formula; symmetry; case; functional; remark; highest phonon wavenumber at q = 0 (without LO–TO splitting) [cm^-1]
ordered Hf0.25Zr0.75Se2; P-3m1, #164; +1.6% equibiaxial strain in (0001), other strain components zero; PBE+D3(BJ); without LO-TO splitting; 247
Sn2NiCu2Ag3; Pmm2, #25; -; GGA-PBEsol; without LO-TO splitting; 197
zircon-type scandium phosphate; I41/amd, #141; -1% isotropic strain within the (001) plane; GGA-PBE; without LO-TO splitting; 1035
ordered Hg0.5Mg0.5S; P63mc, #186; -; PET-OMAD-S (machine-learned potential); without LO-TO splitting; 371
δ-tungsten mononitride; P-6m2, #187; under uniaxial strain of +3.6% in the [1-100] direction, other dimensions fixed; PET-MAD-S 1.6 (machine-learned potential); without LO-TO splitting; 427
ordered InP0.5As0.5; P-4m2, #115; +2.4% isotropic strain within the (001) plane; GGA-PBEsol; without LO-TO splitting; 287
Ti2HfC3; I4/mmm; -; GGA-PBEsol; without LO-TO splitting; 677
VCu2N2Br; P-6m2, #187; -; SevenNet-l3i5 (machine-learned potential); without LO-TO splitting; 512